According to DFT-r2SCAN, SrGa (Pnma, No. 62) has a principal EFG component V_zz at the Sr site of 4.80 ×10²¹ V/m², an EFG asymmetry parameter η at the Sr site of 0.87, a magnitude of C_Q(Sr) of 35.4 MHz, a highest zero-field quadrupole resonance frequency of the Sr nuclei of 5.52 MHz, a principal EFG component V_zz at the Ga site of -3.41 ×10²¹ V/m² and an EFG asymmetry parameter η at the Ga site of 0.99.
At the r²SCAN+rVV10 level, Ba3Cu2Cd2Sb4 (P-3m1) shows a calculated minimum direct band gap with spin-orbit coupling of 0.30 eV.
At the DFT-r2SCAN level, Mg3Ru2 (P4132, No. 213) shows a formation enthalpy of -0.14 eV per atom.
At the DFT-r2SCAN level, CdPdRh2O6 (Cmmm, No. 65) shows a reflectivity at 450 nm of 33 %, a reflectivity at 550 nm of 33 %, a reflectivity at 633 nm of 26 % and a reflectivity at 650 nm of 25 %.
According to r²SCAN+rVV10, As2S3O12 (P21/c) has a second-order elastic constant C46 of 2.4 GPa.
At the DFT-r2SCAN level, YNi2Ge2 (I4/mmm, No. 139) shows a shortest Ni–Ge distance of 2.34 Å and a shortest Y–Ge distance of 3.13 Å.
At the r²SCAN+rVV10 level, CsNaB2Br8 (P-3) shows a cesium 5p occupation number per atom of 6.0, a band center ε_5p − E_VBM of occupied Cs states of -6.40 eV, a boron 2p occupation number per atom of 2.2, a bromine 4p occupation number per atom of 5.3 and a band center ε_4p − E_VBM of occupied Br states of -1.51 eV.
At the r²SCAN+U level, ludwigite-type Ni5SnO4(BO3)2 (Pnma, No. 62) shows a shortest B–O distance of 1.37 Å, a shortest Ni–O distance of 1.96 Å and a shortest Sn–O distance of 2.01 Å.
According to DFT-r2SCAN, Sc2MgPd (P4/mmm, No. 123) has a density of states at the Fermi energy of 0.73 per eV per atom.
At the DFT-r2SCAN level, Ca6Tl5Sn (Cmmm, No. 65) shows a density of states at the Fermi energy of 0.46 per eV per atom.
According to DFT-r2SCAN, ScZr2NiAu2Al3 (Amm2, No. 38) has a gold 5d occupation number per atom of 9.5, an occupied Au 5d band centre relative to E_F of -5.62 eV, an aluminum 3p occupation number per atom of 2.5 and an occupied Al 3p band centre relative to E_F of -3.12 eV.
At the r²SCAN+rVV10 level, PuB2O6 (C2, No. 5) shows a formation energy relative to the convex hull of 0.0 meV atom⁻¹, a crystal binding energy relative to isolated atoms of 6.37 eV per atom, a ρ_calc of 5.28 g/cm^3 and an E_form (SOC) of -2.692 eV per atom.